Calculated properties

Y3NiCu2Al3 [P-62m]
functional: DFT-PBEsol
bulk modulus B0: 92 GPa